crystal & symmetry & theory & density [g/cm^3] & energy relative to the most stable decomposition products [meV atom⁻¹] & atomisation energy per atom [eV/atom] \\
\hline
ordered W$_{0.75}$Mo$_{0.25}$Se$_{2}$ & P$\bar{6}$m2 & r²SCAN+rVV10 & 8.57 & 1 & 5.05 \\